Compound, Space group, Theory, Spectral reflectance R(λ) at 450 nm [%], Spectral reflectance R(λ) at 550 nm [%], Spectral reflectance R(λ) at 633 nm [%], Spectral reflectance R(λ) at 650 nm [%]
NdRu4Sb12, Im-3, r²SCAN, 54, 50, 48, 49